DFT results

With PBE, we obtain for CrN (space group Fm-3m) (on the lattice of NbN) a mean carrier speed at the Fermi energy of 2.292 10⁵ m/s, a spin polarization P close to the Fermi level of 79.52 % and a highest spin moment of any atom of 2.740 Bohr magnetons. In the lab, unstrained CrN (NaCl type) shows an ordered moment of 2.4 μB (for Cr, low temperature, neutron diffraction). With PBE, we obtain for Ba3FeHg10 (space group Pmm2) a volume per atom of 29.4 A^3/atom. Calculations on CrTi5ZrN7 (space group I4mm) (+2.4% shear strain between [001] and [100]) with PBEsol yield a net magnetization of 0.15 μB per atom. With r2SCAN+rVV10, we obtain for Sc5AlN6 (space group C2/m) a calculated minimum direct energy gap of 0.798 eV. Calculations on Ga3PAs2 (space group P3m1) with PBE yield an a-axis length of 4.006 Å, a lattice parameter c of 9.812 Å, a D_calc of 4.748 g/cm³, an average nearest-neighbor distance of 2.433 Å, a minimum first-shell distance around Ga of 2.387 Å and a longest Ga–X distance (X = first-shell neighbor) of 2.487 Å. With PBEsol, we obtain for an atomically thin sheet of CoO2 an a-axis length of 2.788 Å, an average nearest-neighbor distance of 1.861 Å, a geometric thickness (center to center of the outermost atoms) of 1.868 Å, a minimum first-shell distance around O of 1.861 Å and a longest O–X distance (X = first-shell neighbor) of 1.861 Å. With MACE-MPA-0 (machine-learned potential), we obtain for BaSrTa2O6 (space group P4/mmm) (remark: without LO-TO splitting) a highest Γ-point phonon frequency of 568 cm^-1. Calculations on rock salt TiC (space group Fm-3m) with PBE (remark: without LO-TO splitting) yield a highest Γ-point phonon frequency of 516 cm^-1. Calculations on Zr2CN (space group P4/mmm) (+1.5% uniaxial strain along [001]) with PBEsol yield a lowest zone-center optical phonon frequency (negative if imaginary) of 211.0 cm^-1. With MACE-MPA-0 (machine-learned potential), we obtain for HfSnSiGeO8 (space group I-4m2) (remark: without LO-TO splitting) a highest Γ-point phonon frequency of 939 cm^-1. With LDA, we obtain for cubic perovskite CaRuO3 (on the lattice of SrRuO3) a net magnetization of 0.19 μB per atom. Calculations on CoPtNi6 (space group P4/mmm) with PBEsol yield a volume per atom of 11.1 A^3/atom. Calculations on Co9Mn5 (space group P3m1) with PET-OMat-S (machine-learned potential) yield a second-order elastic constant C44 of 103.6 GPa. Calculations on PtCuSn2 (space group Pnnm) (+3% biaxial strain in the (001) plane) with PBE yield a longest Pt–X distance (X = first-shell neighbor) of 2.776 Å. With GFN1-xTB (tight binding), we obtain for Mo3ReS8 (space group Imm2) (+1.5% biaxial strain in the (010) plane) (remark: doubtful: it relaxed to a cell whose proportions differ from the given one's by over 8%) an electronic DOS in a window of about ±0.4 eV centered on the Fermi energy of 0.231 states/eV per atom, an E_strain of 4.339 meV atom⁻¹ and an average of the two in-plane principal stresses (tension taken as positive) of 2.590 GPa. Calculations on MoCo2 (space group Fd-3m) with MACE-MPA-0 (machine-learned potential) yield an E_form of 0.04 eV per atom.